Simulation summary

* Ac₂Ir₂In [C2/c]: r2SCAN E_f -0.70 eV atom⁻¹
* LiEuHfF₇ [Cmcm]: r2SCAN E_f -3.87 eV atom⁻¹
* Ti2Nb7Se [C2/m]: r2SCAN E_f -0.23 eV atom⁻¹
* Ni4SiP3 [Pm], no spin: r2SCAN E_f -0.42 eV atom⁻¹
* La₂CrO₆ [I4̄2m]: PBE E_f -2.80 eV atom⁻¹
* TlMnO₂ [P1̄]: r²SCAN+U+rVV10 E_f -1.52 eV atom⁻¹
* TbPdAu₆ [Fm3̄m]: r2SCAN E_f -0.32 eV atom⁻¹
* LuCoO₃ perovskite [Pnma]: PBE E_f -2.24 eV atom⁻¹
* orthorhombic K₂Mn₂(SO₄)₃: r²SCAN+U E_f -1.97 eV atom⁻¹
* Cs₂RbBiF₆ [R3]: PBEsol E_f -2.64 eV atom⁻¹
* Mn₆PtSn₆ [Amm2]: r²SCAN+rVV10 E_f -0.06 eV atom⁻¹
* KPb₂Br₅ [I4/mcm]: r²SCAN+rVV10 E_f -1.30 eV atom⁻¹